DFT results

Compound; Space group; Theory; Computed band-gap energy [eV]
Ga3As2Sb; P3m1, trigonal; HSE; 0.0